Nb2V (space group I4/mmm), (105) surface | r²SCAN | surface energy 2.33 J/m²
Mn$_5$Ge$_3$ (space group P6$_3$/mcm), (10-12) surface plane | r²SCAN | surface energy 1.15 J/m²
CaGa$_4$O$_7$ (space group C2/c), (1 1 1) surface plane, same facet, different termination | r²SCAN | surface energy 1.14 J/m²
Cr$_3$FeAs$_4$ (space group P2/m), (1 1 1) surface plane | r²SCAN | surface energy 1.19 J/m²
Bi2Pt2O7 (space group Fd-3m), (100) surface | r²SCAN | surface energy 1.14 J/m²
MnNi2 (space group I41/amd), (116) surface | r²SCAN | surface energy 2.11 J/m²
TiW (space group Cmmm), (0 1 0) surface plane | r²SCAN | surface energy 2.54 J/m²
Y$_4$AlN$_3$ (space group P6$_3$/mmc), (10-12) surface plane | r²SCAN | surface energy 1.44 J/m²
PrRh2Si2 (space group I4/mmm), (105) surface | r²SCAN | surface energy 1.61 J/m²
YNi$_4$Si (space group Cmmm), (1 0 0) surface plane, without spin polarization | r²SCAN | surface energy 2.13 J/m²
pyrochlore La$_2$Zr$_2$O$_7$, (1 1 1) surface plane | r²SCAN | surface energy 1.11 J/m²
Fe$_8$Co$_2$Ga (space group C2/m), (5 0 -1) surface plane | r²SCAN | surface energy 2.47 J/m²
Rb$_2$HfTe$_3$O$_{12}$ (space group R-3m), (10-11) surface plane | r²SCAN (remark: may be polar) | surface energy 1.09 J/m²
LaGaBi$_2$ (space group P6/mmm), (0001) surface plane | r2SCAN+rVV10 | surface energy 0.84 J/m²
ordered Hf$_{0.75}$Zr$_{0.25}$O$_2$ (space group P2), (0 2 1) surface plane | r²SCAN | surface energy 1.59 J/m²
Pt$_6$Cu$_5$Ge (space group Cmmm), (1 3 2) surface plane | r²SCAN | surface energy 1.59 J/m²
Li$_2$PtAl (space group F-43m), (1 1 0) surface plane | r²SCAN | surface energy 1.11 J/m²
CuAu-type In$_{0.5}$Ga$_{0.5}$As, (1 1 2) surface plane | r2SCAN+rVV10 | surface energy 0.74 J/m²
hcp Zn (space group P63/mmc), (0001) surface | r²SCAN | surface energy 0.39 J/m² [observed: surface energy = 0.575 J/m² (hcp, single crystal, (0001) face, cleavage)]
SrAu$_2$Al$_2$ (space group I4/mmm), (1 0 2) surface plane | r²SCAN | surface energy 1.04 J/m²
Zr$_6$Cu$_{16}$Al$_7$ (space group Fm-3m), (1 1 0) surface plane | r²SCAN | surface energy 1.93 J/m²
Er2MgGa2 (space group P4/mbm), (301) surface | r²SCAN | surface energy 1.33 J/m²
ZrNiGa (space group P-62m), (20-21) surface plane, without spin polarization | r²SCAN | surface energy 2.03 J/m²
Hf$_3$SnO$_8$ (space group P1), (0 0 1) surface plane | r²SCAN | surface energy 1.49 J/m²
HfCuGeAs (space group P4/nmm), (1 1 0) surface plane | r²SCAN | surface energy 1.36 J/m²
ThSiO$_4$ (space group P2$_1$/c), (0 0 1) surface plane | r²SCAN | surface energy 0.90 J/m²
Cu$_2$AlBSe$_4$ (space group I-4), (1 0 2) surface plane | r²SCAN | surface energy 0.45 J/m²
Zr3GaN (space group Cmcm), (130) surface | r²SCAN | surface energy 1.77 J/m²
ordered ZnSe$_{0.25}$S$_{0.75}$ (space group P-43m), (1 1 0) surface plane | r²SCAN | surface energy 0.51 J/m²
CdGa2O4 (space group Pnma), (001) surface | r²SCAN | surface energy 1.21 J/m²
BaCu$_2$O$_2$ (space group I4$_1$/amd), (1 1 0) surface plane | r²SCAN | surface energy 0.80 J/m²
TlLaF$_4$ (space group P4/mmm), (0 0 1) surface plane | r²SCAN (remark: may be polar) | surface energy 1.04 J/m²